DFT results

* tetragonal Pd₁₂PtSb₃ [P4/mmm, #123]: r²SCAN minimum Pd–Sb interatomic distance 2.71 Å, NN Pd–Pd separation 2.80 Å, minimum Pd–Pt interatomic distance 2.80 Å
* monoclinic Ca₃Cu₂Ga₄ [C2/m, #12]: r²SCAN mean atoms-in-molecules (AIM) charge on Ca 1.37 e, mean atoms-in-molecules (AIM) charge on Cu -0.67 e, mean atoms-in-molecules (AIM) charge on Ga -0.70 e
* monoclinic CrInNa₂O₄ [P2/m, #10]: r²SCAN+U volume per atom 11.3 Å³/atom
* trigonal CsF₆GaNi [P312, #149]: r²SCAN+U conduction-band effective mass parallel to the ab plane 22 m_e
* hexagonal CoGa₂La₆ [P6̄2m, #189]: r²SCAN lightness (L*) 84, a* (CIELAB colour) -1, b* value 2, chroma C* 2
* monoclinic B₁₈H₁₆S₂ [P2₁/c, #14]: r²SCAN+rVV10 minimum B–H interatomic distance 1.18 Å, NN B–B separation 1.68 Å, minimum B–S interatomic distance 1.92 Å
* tetragonal Al₃SrZn [I4̄m2, #119]: r²SCAN plasma frequency 4.63 eV, Fermi-surface rms average of vF 8.83 ×10⁵ m/s, electrical resistivity times electron MFP 21.7 ×10⁻¹⁶ Ω m², min. plasma freq. 3.02 eV, ωp,max 5.25 eV, product of bulk resistivity and mean free path (ρ0λ) along the optimal axis 17.6 ×10⁻¹⁶ Ω m²
* CUBICON-type NNa₃O₉P₃V: r²SCAN+U μ_V 1.56 Bohr magnetons